gas-phase silylation SiHCl3 + SiHCl3 → SiHCl2SiCl3 + HCl by CCSD(T)//ωB97X-D3(BJ) (remark: not checked against measurements) → enthalpy change of the reaction at 298 K 99.1 kJ mol⁻¹
bimolecular gas-phase exchange SiH3N(CH3)2 + BCl3 → SiH2ClN(CH3)2 + BHCl2 by PBE0-D3(BJ)//ωB97X-D3(BJ) (remark: not checked against measurements) → enthalpy change of the reaction at 298 K -38.4 kJ mol⁻¹
gas-phase reaction SiH3CH3 → CH3 + SiH3 by RPBE//PBE0-D3(BJ) (remark: not checked against measurements) → reaction enthalpy Δ_rH at T = 298 K 332.5 kJ mol⁻¹
gas-phase reaction ZrCp2Me2 + NH3 → ZrCpMe2(NH2) + CpH by PBE0-D3(BJ) (remark: not checked against measurements) → reaction enthalpy ΔH_r at T = 298 K 109.9 kJ mol⁻¹, reaction entropy at 298 K and 1 bar 59 J/(mol K)
the gas-phase ligand exchange MoCl5 + AlI3 → MoCl4I + AlClI2 by ωB97M-V//ωB97X-D3(BJ) (remark: not checked against measurements) → enthalpy change of the reaction at 298 K -19.6 kJ mol⁻¹, reaction free energy ΔG at 100 °C and 1 bar -23.8 kJ mol⁻¹, reaction free energy ΔG at 200 °C and 1 bar -24.9 kJ mol⁻¹, reaction free energy ΔG at 300 °C and 1 bar -26.0 kJ mol⁻¹, reaction free energy ΔG at 400 °C and 1 bar -27.1 kJ mol⁻¹
the gas-phase insertion CuCl + SiCl2 → Cu(SiCl3) by PBE0-D3(BJ)//ωB97X-D3(BJ) (remark: the same calculation in ωB97M-V missed its lab check on transition metals' reaction enthalpies) → enthalpy change of the reaction at 298 K -195.5 kJ mol⁻¹
the gas-phase silylation NbF5 + SiHCl3 → Nb(SiCl3)F4 + HF by r2SCAN-D4//ωB97X-D3(BJ) (remark: not checked against measurements) → enthalpy change of the reaction at 298 K 169.0 kJ mol⁻¹
gas-phase reaction Mo(NMe2)4 → MoH(NMe2)3 + MeN=CH2 by CCSD(T)//PBE0-D3(BJ) (remark: not checked against measurements; a ground state's spin is unsure) → reaction enthalpy ΔH_r at T = 298 K 181.6 kJ mol⁻¹
reaction of SiH(CH3)3 with Si2H6 to form CH3SiH(CH3)SiH3 and SiH3CH3 in the gas phase by PBE0-D3(BJ)//ωB97X-D3(BJ) (remark: not checked against measurements) → enthalpy change of the reaction at 298 K 6.1 kJ mol⁻¹
the gas-phase reaction SiI3CH2CHCH2 → SiI2CHCHCH2 + HI by r2SCAN-D4//PBE0-D3(BJ) (remark: not checked against measurements) → reaction enthalpy Δ_rH at T = 298 K 267.9 kJ mol⁻¹
gas-phase reaction MoCl5 + H2O2 → Mo(OOH)Cl4 + HCl by PBE0-D3(BJ)//ωB97X-D3(BJ) (remark: the same calculation in ωB97M-V missed its lab check on transition metals' reaction enthalpies) → enthalpy change of the reaction at 298 K -20.5 kJ mol⁻¹
gas-phase reaction CuCp2 + H2O → CuCp(OH) + CpH by ωB97M-V//PBE0-D3(BJ) (remark: not checked against measurements) → reaction enthalpy ΔH_r at T = 298 K 56.7 kJ mol⁻¹, Gibbs free energy change of the reaction at 298 K and 1 bar 51 kJ mol⁻¹, Gibbs free energy change of the reaction at 500 K and 1 bar 45 kJ mol⁻¹, Gibbs free energy change of the reaction at 700 K and 1 bar 39 kJ mol⁻¹
gas-phase reaction PH2(OMe) → PH3 + HCHO by ωB97M-V//PBE0-D3(BJ) (remark: not checked against measurements) → reaction enthalpy ΔH_r at T = 298 K 84.1 kJ mol⁻¹, Gibbs free energy change of the reaction at 298 K and 1 bar 41 kJ mol⁻¹, Gibbs free energy change of the reaction at 500 K and 1 bar 11 kJ mol⁻¹, Gibbs free energy change of the reaction at 700 K and 1 bar -18 kJ mol⁻¹
bimolecular gas-phase addition step BH3 + MoOCl3 → MoH(BH2O)Cl3 by PW6B95-D3(BJ)//ωB97X-D3(BJ) (ωB97X-V for some structures) (remark: not checked against measurements) → enthalpy change of the reaction at 298 K -84.1 kJ mol⁻¹
gas-phase reaction MoCpEt(CO)3 → MoCpH(CO)3 + C2H4 by PBE0-D3(BJ) (remark: not checked against measurements) → reaction enthalpy ΔH_r at T = 298 K 58.3 kJ mol⁻¹, reaction entropy at 298 K and 1 bar 172 J/(mol K)
gas-phase reaction SiI4 + H2O → SiI3(OH) + HI by ωB97M(2)//PBE0-D3(BJ) → reaction enthalpy ΔH_r at T = 298 K -22.2 kJ mol⁻¹
gas-phase abstraction Pt(CH3)2(cod) + CH3 → Pt(cyclo[CH2CH2CHCHCH2CHCHCH])(CH3)2 + CH4, cod: 1,5-cyclooctadiene by ωB97M-V//ωB97X-D3(BJ) (remark: this method missed its lab check on transition metals' reaction enthalpies) → enthalpy change of the reaction at 298 K -65.0 kJ mol⁻¹, reaction free energy ΔG at 100 °C and 1 bar -67.4 kJ mol⁻¹, reaction free energy ΔG at 200 °C and 1 bar -67.8 kJ mol⁻¹, reaction free energy ΔG at 300 °C and 1 bar -68.2 kJ mol⁻¹, reaction free energy ΔG at 400 °C and 1 bar -68.5 kJ mol⁻¹
gas-phase reaction Te(NMe2)2 + H2O → Te(NMe2)(OH) + HNMe2 by CCSD(T)//PBE0-D3(BJ) (remark: not checked against measurements) → reaction enthalpy ΔH_r at T = 298 K 13.6 kJ mol⁻¹
gas-phase reaction Ta(NtBu)(NMe2)3 + SiH4 → Ta(NtBu)H(NMe2)2 + SiH3(NMe2) by CCSD(T)//PBE0-D3(BJ) (remark: not checked against measurements) → reaction enthalpy ΔH_r at T = 298 K 52.2 kJ mol⁻¹
the gas-phase reaction MoO2Br2 + Si(NH2)3 → MoO2Br + SiBr(NH2)3, second reactant: a molecular model of a K centre, which is a threefold Si with an unpaired electron; surface modeled: silicon nitride by ωB97M-V//ωB97X-D3(BJ) (remark: not checked against measurements; the pair has a much lower bound form, so the molecule may stay on the site instead) → enthalpy change of the reaction at 298 K -99.8 kJ mol⁻¹, reaction free energy ΔG at 100 °C and 1 bar -102.8 kJ mol⁻¹, reaction free energy ΔG at 200 °C and 1 bar -103.8 kJ mol⁻¹, reaction free energy ΔG at 300 °C and 1 bar -104.8 kJ mol⁻¹, reaction free energy ΔG at 400 °C and 1 bar -105.8 kJ mol⁻¹
the gas-phase reaction Si(CH3)3(NHSi(CH3)3) + C6H5OH → Si(CH3)3(OC6H5) + Si(CH3)3(NH2), second reactant: a molecular model of a phenolic hydroxyl; surface modeled: an oxidised carbon mask, or a resist by r2SCAN-D4//ωB97X-D3(BJ) (remark: not checked against measurements) → enthalpy change of the reaction at 298 K -34.9 kJ mol⁻¹
gas-phase reaction cyclo[C(CH3)(SiI3)CHCHCHCH] → MeCp + SiI3 by PBE0-D3(BJ) (remark: not checked against measurements) → reaction enthalpy Δ_rH at T = 298 K 248.5 kJ mol⁻¹, reaction entropy at 298 K and 1 bar 210 J/(mol K)
gas-phase reaction Al(Me-amd)Cl2 → AlCl2 + Me-amd, Me-amd: N,N'-dimethylacetamidinate by PBE0-D3(BJ) (remark: not checked against measurements) → reaction enthalpy Δ_rH at T = 298 K 498.5 kJ mol⁻¹, reaction entropy at 298 K and 1 bar 186 J/(mol K)
gas-phase reaction ZrCp(NMe2)3 + NH3 → Zr(NH2)(NMe2)3 + CpH by PBE0-D3(BJ) (remark: not checked against measurements) → reaction enthalpy ΔH_r at T = 298 K 93.4 kJ mol⁻¹, reaction entropy at 298 K and 1 bar 56 J/(mol K)
gas-phase reaction SiF2I2 → SiF2I + I by ωB97M-V//PBE0-D3(BJ) → reaction enthalpy Δ_rH at T = 298 K 301.6 kJ mol⁻¹
the gas-phase ligand exchange Ni(acac)2 + AlCl3 → Ni(acac)Cl + Al(acac)Cl2, acac: acetylacetonate by ωB97M-V//ωB97X-D3(BJ) (remark: not checked against measurements; a ground state's spin is unsure) → enthalpy change of the reaction at 298 K -108.7 kJ mol⁻¹, reaction free energy ΔG at 100 °C and 1 bar -110.9 kJ mol⁻¹, reaction free energy ΔG at 200 °C and 1 bar -111.3 kJ mol⁻¹, reaction free energy ΔG at 300 °C and 1 bar -111.7 kJ mol⁻¹, reaction free energy ΔG at 400 °C and 1 bar -112.1 kJ mol⁻¹
gas-phase reaction SbF3 + H2O → SbF2(OH) + HF by r2SCAN-D4//PBE0-D3(BJ) (remark: not checked against measurements) → reaction enthalpy ΔH_r at T = 298 K 30.1 kJ mol⁻¹
protolytic ligand substitution of MoF6(g) with (CH3)2NNH2(g) that produces Mo(CH3N(CH3)NH)F5(g) and releases HF(g) by ωB97M-V//ωB97X-D3(BJ) (remark: this method missed its lab check on transition metals' reaction enthalpies) → enthalpy change of the reaction at 298 K -55.9 kJ mol⁻¹, reaction free energy ΔG at 100 °C and 1 bar -46.8 kJ mol⁻¹, reaction free energy ΔG at 200 °C and 1 bar -44.3 kJ mol⁻¹, reaction free energy ΔG at 300 °C and 1 bar -42.0 kJ mol⁻¹, reaction free energy ΔG at 400 °C and 1 bar -39.9 kJ mol⁻¹
the gas-phase reaction Zn(C2H5)F → ZnF + C2H5 by optB88-vdW//PBE0-D3(BJ) (remark: not checked against measurements) → reaction enthalpy Δ_rH at T = 298 K 280.1 kJ mol⁻¹
gas-phase reaction BH3 + H2O → BH2(OH) + H2 by ωB97M(2)//PBE0-D3(BJ) → reaction enthalpy ΔH_r at T = 298 K -134.1 kJ mol⁻¹
gas-phase reaction Rh(EtCp)(C2H4)2 + NH3 → Rh(NH2)(C2H4)2 + EtCpH by PBE0-D3(BJ) (remark: not checked against measurements) → reaction enthalpy ΔH_r at T = 298 K 206.1 kJ mol⁻¹, reaction entropy at 298 K and 1 bar 48 J/(mol K)
the gas-phase reaction SiCl(CH3)3 + Si(O)(OSiH3)3 → SiCl(CH2)(CH3)2 + Si(OH)(OSiH3)3, second reactant: a molecular model of a non-bridging oxygen, which is an Si-O radical; surface modeled: silica by r2SCAN-D4//ωB97X-D3(BJ) (remark: not checked against measurements) → enthalpy change of the reaction at 298 K -83.0 kJ mol⁻¹